Calculated properties

cubic Zn4Mg4TeS7 (F-43m, No. 216); r2SCAN meta-GGA; epitaxial strain on GaAs(001) (best simple symmetry-preserving lattice match): 0.8 %
tetragonal Ga2Li3BTe2S4 (I-42d, No. 122); r2SCAN meta-GGA; epitaxial strain on GaAs(001) (best simple symmetry-preserving lattice match): 1.9 %